DFT results

## rhombohedral Cr3WO6 (R-3, No. 148)
r2SCAN+U results
in-plane strain for the best match to the Ni(111) substrate without symmetry breaking: 1.3 %
smallest commensurate supercell area on Ni(111) with at most 2% strain: 21 Å²
lattice mismatch strain with Ni(111) for the best simple match that retains symmetry: 1.3 %
ε_misfit on Ni(111) (best simple lattice match): 1.3 %